monoclinic NbPt<sub>2</sub>S<sub>3</sub>Se<sub>3</sub> (Cm) by r²SCAN+D3(BJ)-ATM+SOC -> mean density of states in a window of roughly ±0.2 eV centred on E<sub>F</sub> 0.333 states/eV per atom
tetragonal In<sub>2</sub>AlP<sub>2</sub>As (I-4m2), +1.6% (001) biaxial strain by PBEsol -> V/N 24.8 Å^3/atom
trigonal Ta<sub>2</sub>Nb<sub>3</sub>CN<sub>4</sub> (P3m1) by r²SCAN -> ΔE<sub>f</sub> -1.14 eV atom⁻¹
trigonal ordered In<sub>0.5</sub>Ga<sub>0.5</sub>P (P3m1), uniaxial [1-100] strain of -2.25%, laterally clamped by HSE06 -> calculated minimum direct band gap 1.531 eV [measured: unstrained In0.5Ga0.5P (alloy, F-43m): band gap = 1.9 eV (298 K, direct, random alloy (disordered Ga/In))]